## N replacing O near the interface of an amorphous HfO2 layer on amorphous In3GaZn2O8, d_int = 2.6 Å (in a-In3GaZn2O8, from interface #1)
HISS results
remark: one site in one model; includes a wider rearrangement of the stack; its depth differs with its charge; the same calculation in HSE06 missed its lab check
transition level above valence band of amorphous In3GaZn2O8 (+5/+4): 2.19 eV

## wurtzite AlN [P63mc], Hf on Al's site next to Hf on Al's site, charge +1, spin 1/2, about Cs symmetry, nucleus: Al with 4 N at 1.86 to 1.90 Å, 3.15 Å from the atom with the most spin, mean of 2 alike
HSE06 results
quadrupole coupling eQVzz/h of ²⁷Al: -3.65 MHz
field-gradient asymmetry η: 0.17
net spin on the atom (in its Voronoi cell): 0.005 electrons
net s spin on the atom (in its PAW sphere): 0.002 electrons
net p spin on the atom (in its PAW sphere): 0.002 electrons
net d spin on the atom (in its PAW sphere): 0.001 electrons

## CO2* → CO* + O* on Mo(321) precovered with 9.0 × 10¹⁴ CO cm⁻², slab cell with a surface area of 1.11 nm²
rev-vdW-DF2 results
remark: not checked against measurements; the layer rearranges into a higher form than its reference, and a lower one may exist; the surface itself rearranges; the layer rearranges into a lower form than its reference; the layer has a lower arrangement that the search missed; the search may have missed a lower arrangement of the layer
reaction energy (each species adsorbed separately): -0.80 eV

## β-ZrF4 (100) surface, ligand transfer F* + Al(CH3)2(OCH3) → OCH3* + AlF(CH3)2, which hands OCH3 to a top Zr atom (originally bonded to 6 F), 1.54 nm² slab cell
r²SCAN+rVV10 results
remark: this method missed its lab check on barriers; a higher saddle may lie on the way; a lower path may exist
activation barrier (from the adsorbed state): 0.38 eV
transition-state energy (relative to the separated reactants): -2.09 eV
reverse barrier (from the adsorbed products): 0.44 eV

## H at an interstitial site in amorphous In-Mg oxide (In:Mg = 5:1 at. ratio), average over sites
HSE06 results
remark: a learned potential made the glass; probably too shallow; leaves out levels buried in the valence band, so may be too shallow
filled Kohn-Sham level of H relative to the conduction band minimum (charge -1): -1.63 eV

## amorphous In-Ga oxide (In:Ga = 1:5), O atom (bonded to 1 In and 3 Ga at 1.92 to 2.17 Å), defect-free, quenched sample 7
HSE06 on r²SCAN geometries results
remark: such values missed their lab check; a learned potential made the glass
quadrupole coupling C_Q of ¹⁷O: 3.35 MHz

## first transition state in the aqueous oxidation of the Si-Si bond of SiH(OSiH3)(SiH3)-SiH3 (a cluster model of silicon's native oxide) by H2O2 with F⁻, 3 further explicit waters, etchant at 1 mol/L, its parts already together, multistep oxidation; at this point: Si-O forms and H transfer
B3LYP-D4/C-PCM results
Si-Si distance (bond to the leaving group): 2.353 Å
magnitude of the imaginary frequency: 85 cm-1
Si-O distance (forming bond): 2.121 Å
angle between the forming bond and the bond to the leaving group: 85 degrees

## amorphous Al2O3 film on a monolayer of MoS2, O atom (bonded to 2 Al at 1.70 to 1.71 Å with an angle of 111°; 0.0 Å from the defect's centre; 1.6 Å into the amorphous Al2O3 from the interface) at an O dangling bond (backed by two Al) (charge -1; 1.6 Å into the amorphous Al2O3 from the interface) in a stack
HSE06 ΔSCF on HSE06+D3(BJ) geometries results
remark: atoms' shifts narrowly missed their lab check; one small model of the interface
core-level O 1s binding-energy shift (relative to the mean line inside the amorphous Al2O3 without the defect): -2.42 eV

## cubic Y2O3 [Ia-3], Hf migration by the interstitial mechanism, path: the lowest for long-range travel, charge +2
r2SCAN results
remark: not checked against measurements
migration barrier at a hydrostatic volume change of -1.5%: 2.197 eV
migration barrier at a hydrostatic volume change of +1.5%: 2.057 eV
migration barrier at -2% biaxial strain in the (001) plane in the most favourable orientation: 2.058 eV
migration barrier at +2% biaxial strain in the (001) plane in the most favourable orientation: 1.774 eV
migration barrier at -1% strain under uniaxial stress along [110] in the most favourable orientation: 2.044 eV
migration barrier at +1% strain under uniaxial stress along [110] in the most favourable orientation: 1.996 eV

## the gas-phase protolysis MoH2(O)Cl2 + H2 → MoH3(O)Cl + HCl
ωB97X-D3(BJ) results
reaction entropy at 298 K and 1 bar: 25.6 J/(mol K)
zero-point contribution to the reaction enthalpy: 6.5 kJ/mol

## a-SiOₓ, x = 1.75, with a single Ga interstitial, charge +1, Fermi level at the gap centre, ⟨lowest-energy site⟩ averaged over the simulation cells
PBEsol on r²SCAN geometries results
remark: not checked against measurements; the glass is a bond-switching model
solution energy (against bulk Ga): 1.67 eV
solution energy (against a free Ga atom): -1.39 eV

## cubic BAs [F-43m], (H_i + V_B) complex, charge -2, nearly C3v symmetry, local vibrational mode: the only one, mainly a stretch of As-H
RPBE at r²SCAN's lattice results
remark: the structure may be metastable in r2SCAN; may depend on the cell's size and k-points
harmonic wavenumber: 1928 cm-1

## galena (PbS) [Fm-3m], interstitial Ni
HSE06 results
remark: a lower state may be missing; a further charge may be stable; this method missed its lab check
lowest stable charge: 0.00 e

## gas-phase conversion of SiF4 to SiBrF3 via protonolysis by HBr with release of HF
transition-state theory with Eckart tunneling on ωB97M-V//ωB97X-D3(BJ) results
remark: this method missed its lab check on rates
log10 of the reaction probability per collision (100 °C, high-pressure limit): -25.5
log10 of the reaction probability per collision (200 °C, high-pressure limit): -20.8
log10 of the reaction probability per collision (300 °C, high-pressure limit): -17.7
log10 of the reaction probability per collision (400 °C, high-pressure limit): -15.4

## α-In2Se3-structured In2S3 bilayer, face to face through the fourfold sides, AcBbA BcCaB → AcBbA CaAbC sliding, under -4% biaxial strain, stacking listed bottom to top, anions in uppercase
rev-vdW-DF2 results
remark: not checked against measurements; a layer's own planes slip at some shifts, so it may keep its form only by symmetry
lattice constant (fixed at the lone layer's with this strain): 3.735 Å
change in the electrostatic potential step (vacuum above minus below): 10.6 mV
switchable 2D polarization (half the magnitude of the change in the vertical dipole per area): 0.047 pC/m
peak interlayer shear stress: 294 MPa

## Ru2Al3 [I4/mmm], Zr diffusion by exchange with a vacancy, occupying the Al lattice site, associated with a missing Al atom
r2SCAN results
remark: not checked against measurements; a lower, disordered structure isn't counted; an upper bound; activation energies built on it missed their lab check
migration barrier (within the (001) plane): 1.52 eV
upper bound on the migration barrier (in all three dimensions): 3.92 eV
top of the highest hop in which the guest moves (above the lowest guest-vacancy pair): 0.77 eV

## CH3N(CH3)CH2C(CH3)O adsorbed on Al/Ni-terminated NiAl(110) precovered with 2.4 dmap per nm², 1.64 nm² cell, dmap: 1-dimethylamino-2-propoxide
optB88-vdW//rev-vdW-DF2 results
remark: the same calculation in rev-vdW-DF2 missed its lab check on clean surfaces; the layer has a lower arrangement that the search missed
adsorption energy (negative if bound): -0.72 eV

## Si-terminated TaSi2(10-12) slab with Pd substituted at one Si site 0.4 Å below the surface
BEEF-vdW on rescaled rev-vdW-DF2 geometries results
remark: the same calculation in rev-vdW-DF2 missed its lab check on pure metals
substitution energy (Pd taken from solid Pd, Si returned to solid Si): 0.42 eV
segregation energy (from the like site 4.2 Å deep, negative if this site is favored): -0.92 eV

## ZrN [Fm-3m], in tension along [210], other stresses relaxed
r2SCAN results
transverse strain (along [001], at 1% tensile strain): -0.1 %
transverse strain (along [001], at 2.5% tensile strain): -0.4 %
transverse strain (along [001], at 5% tensile strain): -0.7 %
transverse strain (along [001], at 7.5% tensile strain): -1.1 %
transverse strain (along [001], at 10% tensile strain): -1.5 %
transverse strain (along [001], at 12.5% tensile strain): -1.8 %

## Si on Ru's site in amorphous Ru80P20, mean over sites
RPBE on r²SCAN geometries results
remark: not checked against measurements; a learned potential made the glass; sites were chosen for an easy hop of the host's atom
binding energy to a neighbouring Ru vacancy (positive if they attract): 0.15 eV
barrier to hop into a neighbouring Ru vacancy: 0.61 eV

## freestanding (110)-oriented rutile TiO2 (P42/mnm) film 6 cation layers thick, 2×1 cell, bare, 1 Ca on Ti sites and 1 O vacancy per 38 Å² cell, dopants in the middle layers
one-shot HSE06 on r²SCAN+rVV10 orbitals and geometries results
remark: not checked against measurements; the k-mesh can miss a band edge
ionisation energy (face with the higher vacuum level): 8.46 eV
ionisation energy (face with the lower vacuum level): 8.08 eV

## RuCp2 adsorbed on bare Co(0001), coverage 1.19 per nm², intact
vdW-DF2 results
remark: the same calculation in r2SCAN+rVV10 missed its lab check; partly dissociated, with a bond stretched by over 18%; at best metastable, as a reacted form is lower in r2SCAN+rVV10
adsorption energy (negative if bound): 0.09 eV

## a 5-atom Au cluster on bare rutile TiO2(110), lowest form found, unreacted with the surface
PBEsol results
remark: the same calculation in r2SCAN+rVV10 missed its lab check; depends on the slab's thickness
binding energy per atom against isolated adatoms (positive if bound): 1.63 eV
energy to detach one atom as an isolated adatom: 1.96 eV
energy per atom relative to the bulk metal: 1.28 eV
binding energy per atom against free atoms (positive if bound): 2.46 eV
energy to split into adsorbed clusters of 3 and 2 atoms: 1.10 eV

## amorphous gallium-zinc oxide (5:1 Ga:Zn), O atom (bonded to 3 Ga at 1.83 to 1.99 Å), non-defective cell, melt-quench realization 4
r2SCAN results
remark: such values missed their lab check; a learned potential made the glass
quadrupole coupling C_Q of ¹⁷O: 5.52 MHz
field-gradient asymmetry η: 0.39

## NH2/OH/NH-terminated a-Si2N2O (1.7, 3.4 and 3.4 groups/nm², respectively), etch step (*N)(*O)2Si(NH2) + HF(g) → (*N)(*O)SiF(NH2) + *OH (HF breaking the Si-O back bond), cleavage of the 1.63 Å bond of the Si initially coordinated by O at 1.63 and 1.64 Å and N at 1.71 and 1.72 Å, cell area 1.18 nm²
r²SCAN+rVV10 results
remark: one patch of a glass that a learned potential made; one site of one small amorphous model; the surface is metastable, as it has a lower form
zero-point correction to the activation barrier (from the adsorbed state): -0.04 eV
zero-point correction to the transition-state energy (relative to the separated reactants): 0.05 eV
zero-point correction to the adsorption energy before reaction: 0.09 eV

## InGaZnO4 in a low-density amorphous state at 5.53 g/cm³, O atom (bonded to 1 In, 1 Ga and 2 Zn; 2.57 Å from the defect) at an O vacancy holding one H (charge -1; as H on metal; the missing O was bonded to 3 In and 1 Zn; nearest metals Zn at 2.1 Å, In at 2.3 Å, In at 2.5 Å, In at 2.5 Å and In at 2.8 Å)
r2SCAN results
remark: such values missed their lab check; a learned potential made the glass; it may ionize in a larger cell; metals trap two of the electrons, and in HSE06 such forms are almost never as stable as charge +1
quadrupole coupling C_Q of ¹⁷O: -2.25 MHz
field-gradient asymmetry η: 0.32

## m-ZrO2, Cl_O center, charge 0, at a 3-fold site of O, C1 symmetry, atom: the defect's Cl, with 3 Zr and 9 O as neighbours
r2SCAN results
on-site force constant (stiffest axis, with all other atoms held): 24.1 eV/Å²
on-site force constant (middle axis, with all other atoms held): 9.53 eV/Å²
on-site force constant (softest axis, with all other atoms held): 4.63 eV/Å²

## pristine Cu(110), band of the antisymmetric Cu-N stretch of N bonded to two C and two Cu (mixed with the skeletal bend at N bonded to two C and two Cu; one mode per cell) at the reacting site after the step SiMe3(NMe2) → SiMe3* + NMe2*, 1.1 nm² per periodic cell
r²SCAN+rVV10 results
remark: not checked against measurements; the product may have lower forms
infrared intensity (per cell, field normal to the surface): 0.0 km/mol

## the reaction AlH(CH3)2* → AlH(CH3)* + CH3* on Al-terminated γ-TiAl(110) precovered with 17.5 Al per nm², 1.37 nm² cell
optB88-vdW//rev-vdW-DF2 results
remark: the same calculation in rev-vdW-DF2 missed its lab check on clean surfaces' barriers; an adsorbed state may be short-lived; the barrier may be far too high, as the top wasn't joined to the reactant; no saddle, as the path falls straight to the products
energy of the proposed path's top above the adsorbed reactant: 0.52 eV

## amorphous In-Ga-Zn oxide (In:Ga:Zn = 2:3:1), O atom (bonded to 1 In, 1 Ga and 1 Zn; 3.75 Å from the defect) at an O vacancy holding two H (charge +2; as one H on metal and a hydroxyl; the missing O was bonded to 1 In and 2 Ga; nearest metals Ga at 1.9 Å, In at 2.1 Å, Ga at 2.5 Å, In at 3.1 Å and Ga at 3.5 Å)
r2SCAN results
remark: such values missed their lab check; a learned potential made the glass; the sign means little, as η is near 1
quadrupole coupling C_Q of ¹⁷O: 3.97 MHz
field-gradient asymmetry η: 0.96

## adsorbate-free wurtzite-structure ZnO(10-10), ordered monolayer of the amine C6H7N (R-NH2 → RNH2*, R = phenyl)
r²SCAN+rVV10 on rev-vdW-DF2 geometries results
remark: this kind of calculation missed its lab check
packing density with the lowest energy per molecule (out of 2.39, 2.98 and 3.98): 2.39 molecules/nm²

## non-crystalline Al3O3N, reaction Al-O + H2 → Al-H + H-O of one molecule with one Al-O bond, attack at Al bearing 3 O and 1 N, one 1.84 Å bond chosen as representative, leaving O attached to 3 Al with its other bonds 112° and 141° from it
rev-vdW-DF2 on r²SCAN+rVV10 geometries results
remark: the same calculation in r2SCAN+rVV10 missed its lab check on reaction energies; a learned potential made the glass; other bonds change too; the search is unsure in glasses with a metal; the molecule falls apart with no barrier
reaction energy (from the free gas and the empty glass, negative if favourable): 1.93 eV